DFT results

a near-interfacial As DB site (backed by one In and two Ga) with chlorine added to it in the Al$_2$O$_3$/In$_{0.5}$Ga$_{0.5}$As(110) heterostructure (0.6 Å into In$_{0.5}$Ga$_{0.5}$As from interface 1 (top (110) face of In$_{0.5}$Ga$_{0.5}$As, in contact with Al$_2$O$_3$)) was studied in TASK (remark: one site in one model; a lower structure may be missing; the passivant doesn't stay bonded at the defect; the defect moves or rebonds away from this site; its depth differs with its charge; the same calculation in HSE06 missed its lab check), where its energy of the -1/-2 transition level relative to the valence-band edge of In$_{0.5}$Ga$_{0.5}$As equals 0.01 eV.